{"formula": "triclinic Ni7Pt4", "sg": "P-1, No. 2", "xc": "r2SCAN meta-GGA", "C45 [GPa]": 21.1, "C46 [GPa]": 4.4, "C56 [GPa]": 14.2}